DFT results

* BaLaMgRuO6 (Cm), (001) surface: DFT-r2SCAN (remark: may be polar) surface energy per unit area 1.31 J/m²
* monoclinic O8 Sc1 Te2 V1 (P2₁/c): r²SCAN+rVV10 magnetic moment per atom 0.00 Bohr magnetons per atom
* tetragonal Ge2 Pd2 Sr1 (I4/mmm): phonons alone in PBEsol, at 300 K 300 K mean free path of conduction electrons 4.3 nm
* monoclinic Bi2 Pd2 Sr1 (P2₁/m): r²SCAN+rVV10 E_f -0.64 eV atom⁻¹
* vanadium dioxide(B) (C2/m): DFT-r2SCAN elastic shear modulus 65 GPa, Young's modulus E 174 GPa
* monoclinic Bi1 In3 S6 (P2₁/m): phonons at Γ and the response to a field (r²SCAN+rVV10) εs (AMSET input) 43.9, effective polar-optical-phonon (POP) energy 23 meV
* cubic Ca6 O8 Sn1 (Fm3̄m): r²SCANh computed min. direct gap 4.76 eV, computed fundamental gap including spin–orbit effects 4.75 eV, density 3.77 g/cm3, energy relative to competing phases 13 meV atom⁻¹
* orthorhombic Pu2 Si3 (Fmmm): DFT-r2SCAN maximum local moment m_max 4.91 μ_B, μ0M 0.00 T, magnitude of the spin polarisation P at the Fermi energy 0.00 %, energy gain of the FM state over the most stable alternative spin configuration -6 meV per magnetic atom
* Mg2Rh4GaGe (P4/mmm): DFT-r2SCAN volume 13.8 Å3/atom
* Ta5Mo (P4/mmm): DFT-r2SCAN volume 17.6 Å3/atom
* ZnIn2GeN4 (I-42m): a photodiode's simulation (drift-diffusion, with HSE06's gap and carriers and r²SCAN's spectrum) (remark: for evenly absorbed light, since the calculation absorbs none) PD bandwidth 27.71 GHz, saturation current density J_sat 8424.4 A/cm²
* Sc2TeO6 (P42/mnm): DFT-r2SCAN computed min. direct gap 3.09 eV